formula  space group  theory  remark  density of states within about 0.4 eV of the Fermi level [states/eV per atom]
CuMgS₂  P4mm  DFT-LDA  doubtful  0.324